Simulation summary

formula, symmetry, case, functional, result
clinopyroxene CaZnGe2O6, -, "(001) surface plane, 5.2 Å thin film", HSE06, calculated minimum direct energy gap 4.018 eV
ordered Hf0.6Ti0.4N, "I4/mmm, tetragonal", "(001) surface plane, 11.0 Å thin film", PBEsol, vacuum work function 2.31 eV